Relaxed structures from a DFT study of the gas-phase oxidative addition Ir(EtCp) + CH3CH2I → Ir(C2H5)(EtCp)I

They can include metastable forms and fragments. Learned potentials proposed many of the starting structures.

A free molecule (9 C, 14 H, 1 I and 1 Ir atoms, singlet), relaxed in ωB97X-D3(BJ):
25
pbc="F F F"
Ir 0.804 0.02 -0.433
C 0.073 1.073 -2.043
H -0.575 0.531 -2.74
H -0.317 2.069 -1.795
C 1.53 1.018 -2.354
H 1.792 0.444 -3.254
H 2.153 0.309 -1.571
H 2.079 1.965 -2.285
C -2.679 -0.84 0.459
H -3.018 0.158 0.78
H -2.347 -0.774 -0.588
H -3.547 -1.514 0.506
C -1.545 -1.364 1.337
H -1.258 -2.373 1.006
H -1.88 -1.453 2.386
C -0.311 -0.504 1.313
C 1.052 -0.975 1.535
H 1.34 -2.021 1.634
C 1.921 0.132 1.508
H 3.006 0.095 1.601
C 1.13 1.325 1.278
H 1.507 2.347 1.241
C -0.245 0.929 1.216
H -1.094 1.595 1.068
I 0.428 -2.191 -1.808
